Calculations on a neutral interstitial H atom in blue gold (AuIn2) (indium-rich, 24 atoms/cell) with optB88-vdW (remark: doubtful: it includes the strain energy of another functional's geometry) yield a ΔE_f of 1.1 eV.
Calculations on a neutral O interstitial in Hf2CO (R-3m) (28-atom cell, from the pure elements) with SevenNet-0 (machine-learned potential) yield a ΔE_f of -3.8 eV.
With AM05, we obtain for a neutral Si-on-Sn antisite defect (site 1 of 4) in Sn2SiGe3 (P3m1, trigonal) (36-atom cell, μ_i = μ_i(pure element)) (remark: doubtful: it includes the strain energy of another functional's geometry) a ΔE_f of -0.1 eV.
With AM05, we obtain for a neutral interstitial Cu atom in Si3CGe2 (P3m1, trigonal) (36-atom cell, μ_i = μ_i(pure element)) (remark: doubtful: it includes the strain energy of another functional's geometry) a ΔE_f of -0.6 eV.